Calculated properties

When an O atom (neighbours Ga at 1.88 Å (which has 4 O), Ga at 1.90 Å (5 O), Zn at 1.96 Å (4 O)) in amorphous InGaZnO_x (In/Ga/Zn molar ratio 2/1/3) (no defects, quench #3, broadening = 1 eV, energy calibrated to expt. ZnO peak) is calculated with r²SCAN with a full core hole (remark: not checked against measurements; a learned potential made the glass), the cross section at the 1st of 2 maxima in the O K-edge NEXAFS spectrum is 1.09 Mb and the σ_peak (O K-edge, 2nd of 2 peaks) is 0.87 Mb.
We ran DFT-LDA on polar orthorhombic (Pca21) HfO2 with Si on 3.12% of the cation sites and Ce on 3.12% of the cation sites (stress-free, one quasi-random Hf30SiCeO64 cell, single domain, axis 1 the long one and 3 along the polarization as counted from fluorite) (remark: not checked against measurements) and found that its d33,f with in-plane substrate clamping, along c is -4.05 pm/V.
We ran binary-encounter-Bethe (BEB) theory on Hartree-Fock orbitals with an ωB97M-V threshold on gaseous Co(NH2)(iPr-amd) (name: amido(N,N'-diisopropylacetamidinato)cobalt) (remark: not checked against measurements; its ionization threshold is unsure) and found that its maximum total electron ionization cross section σ_max is 29.2 Å² and its electron ionization (EI) cross-section peak energy is 82 eV.
When the band of the rock of SiH2 bonded to two Si (mixed with the rock of GeH2 bonded to two Si; one mode per cell) at the reacting site before the step H* + H* → H2(g) (with both atoms from the first of two neighbouring top atoms that aren't dimerised (SiH-H and GeH-H); each site atom also has an outer H) on hydrogen-terminated Si(001) 2×1 surface (A_cell = 2.4 nm²) is calculated with DFT (PBEsol) (remark: not checked against measurements; less sure, as it couples to atoms that were held), the out-of-plane IR intensity per cell is 0.1 km/mol.
We ran r2SCAN meta-GGA on a Hf atom (bonded to 1 H at 2.04 Å and 6 O at 2.06 to 2.26 Å; bonded to the added H; 2.9 Å into the orthorhombic Hf0.5Zr0.5O2 from the electrode's outer plane that the polarization points towards) at interstitial H (1.4 Å outside the electrode's outer plane that the polarization points towards) in a stack of o-phase Hf0.5Zr0.5O2 with W(001) top and bottom electrodes (remark: one small model of the interface) and found that its ground-state Bader charge of Hf is 2.58 e and its occupancy gain of the atom carrying the core hole (states within about ±1 eV of E_F) is 0.75.
We ran r2SCAN meta-GGA on lead-doped InAs (F-43m) with a dopant concentration of 5.6×10²⁰ atoms/cm³ (3.12% of the indium replaced) (periodically arranged neutral impurities, cell dimensions from r2SCAN+rVV10 for the undoped crystal, no spin-orbit interaction) (remark: not checked against measurements; the moment in the relaxation may come from a coarse k-mesh; its carriers are neither clearly free nor bound) and found that its supercell magnetic moment per dopant atom is 0.12 μ_B.
We ran rev-vdW-DF2//r²SCAN+rVV10 on anatase TiO2 (001), hydroxylated with 4.7 terminal OH per nm², at a HF coverage of 4.7 per nm² (A = 1.28 nm² per surface cell) (remark: a rebuilt layer, which a real surface needn't reach) and found that its ΔE_vac vs. the unmodified surface (referenced to the potential deep in the slab) is -0.75 eV.
We ran r²SCAN with HSE06 band edges on a substitutional Be impurity at the Zr site in tetragonal zirconium oxide (remark: such peaks were too low in GaN) and found that its E_em (radiative e⁻ capture, initial charge +3) is 2.94 eV.